m-ZrO₂, nearest-neighbor V_O–Nb_Zr pair, charge +2, spin 1/2, on the O site with 3 Zr at a mean 2.09 Å, about C1 symmetry, nucleus: Nb with 6 O at 1.93 to 2.24 Å, part of the defect and with the most spin; HSE06 hybrid DFT (remark: transition-metal guests' couplings missed their lab check; the orbital term is left out, and may be large); axial ⁹³Nb hyperfine coupling b (A∥ = a + 2b): -89.1 MHz
baddeleyite-type HfO₂, nearest-neighbor Zr_Hf–Nb_Hf pair, charge -1, spin 1, about C1 symmetry, nucleus: Nb with 7 O at 2.11 to 2.28 Å, part of the defect and with the most spin; PBEsol on HSE06 geometries (remark: transition-metal guests' couplings missed their lab check; the orbital term is left out, and may be large); axial ⁹³Nb hyperfine coupling b (A∥ = a + 2b): 25.5 MHz